DFT results

AgAlO2 (P63/mmc), As replacing Al (As(Al)), 12.5% As by HSE06 → lattice parameter a 2.934 Å, lattice parameter c 12.27 Å, average nearest-neighbor distance at the 6-coordinate dopant site 2.075 Å, relative change in volume per atom 3.647 %
ScPd6Sb (P4/mmm) by r²SCAN → lattice parameter a 5.627 Å, lattice parameter c 4.020 Å
Nb3CAs (Cmcm) by r²SCAN → lattice parameter a 3.366 Å, lattice parameter b 10.76 Å, lattice parameter c 8.194 Å, theoretical density 8.183 g cm⁻³, average nearest-neighbour interatomic distance 2.272 Å, average distance d_avg from Nb to the 2 nearest atoms 2.200 Å
ScTi2Ru3 (P4/mmm) by r²SCAN → lattice parameter a 3.096 Å, lattice parameter c 9.402 Å